Compound & Space group & Theory & Electron effective mass m* [m0] \\
\hline
tetragonal ThNBr & P4/nmm, #129 & DFT (LDA) & 0.79 \\